First-principles data

[r²SCAN+rVV10] α-cristobalite SiO2(101) with a single-silanol surface concentration of 4.9 × 10¹⁴ cm⁻², reaction B-O-H* + InMe3 → B-O-InMe2* + CH4 (next cycle's ligand exchange; following O-H* + BCl3 → O-BCl2* + HCl and then O-BCl2* + H2O → O-BCl(OH)* + HCl and then O-BCl(OH)* + H2O → O-B(OH)2* + HCl; the grafted B is bonded to one O of the surface), 1.63 nm² supercell (remark: other bonds change too): length of the new In-O bond in the product = 2.47 Å